Calculated properties

crystal; symmetry; case; theory; remark; result
trigonal Ti₃Ta₃Al₂C₄; P3m1; -; MACE-MPA-0 (machine-learned potential); -; formation energy -0.75 eV/atom
orthorhombic NiAl₂; Immm; (001) face, d_slab = 12.0 Å; PBE; -; work function 4.11 eV
HfGeSiN4; P21/m; -; PBE; -; "density 5.996 g/cm³; mean distance to the nearest neighbour 1.824 Å; lattice constant a 8.074 Å; lattice constant b 3.138 Å; lattice constant c 8.156 Å; β of the conventional cell 116.0 °"
WGeSi; I4mm; Mo substituting for W, 1 in 9; PBE; -; density of states within about 0.4 eV of the Fermi level 0.209 states/eV per atom
CdSnPAs; R3m; (11-20) surface, 8.5 Å film; PBEsol; -; ionization energy 4.93 eV
monoclinic In₂AlGaAs₃Sb; Pm; neutral In-on-Sb antisite (In_Sb), 32 atoms per supercell, pure elements as reference; RPBE; doubtful: it includes the strain energy of another functional's geometry; formation energy 1.19 eV
monoclinic Cd₃Hg₃STe₅; Cm; substitutional Au on the Hg site (Au_Hg) (site 1 of 3), 1 in every 9 substituted; RPBE; doubtful: it includes the strain energy of another functional's geometry; substitution energy 1.43 eV
Sn2ReWS8; -; sheet; PBEsol; -; work function 5.64 eV
wurtzite AlP; P63mc; (10-10) surface, 10.0 Å film; PBEsol; -; "mean distance to the nearest neighbour 2.325 Å; distance between the film's outermost nuclei 8.233 Å; shortest distance between two atoms 2.258 Å"
Li4NH; -; (001) film, about 10 Å thick, with Cu for the outermost Li; PBEsol; -; ionization energy 4.62 eV
monoclinic HfWO₅; Cc; -; PBE; doubtful: it includes the strain energy of another functional's geometry; formation energy -2.74 eV/atom
tetragonal Hf₂Nb₂C₂PN; I4/mmm; neutral P vacancy (V_P), cell size N_atoms = 32; PBE; -; density of states within about 0.4 eV of the Fermi level 0.392 states/eV per atom